Simulation summary

Task: estimate the r2SCAN+rVV10 result for Hg1 Li2 O4 Si1 (space group Pmn21).
Answer: magnetization M 0.00 μB/atom

Task: estimate the r2SCAN+rVV10 result for half-Heusler TiNiSb.
Answer: magnetization M 0.00 μB/atom

Q: What does DFT (r2SCAN) give for GdHg (space group Pm-3m)?
A: The magnetization M is 3.90 μB/atom.

Task: estimate the r2SCAN+rVV10 result for Ag1 Al3 As2 Te2 (space group Pm).
Answer: magnetization M 0.00 μB/atom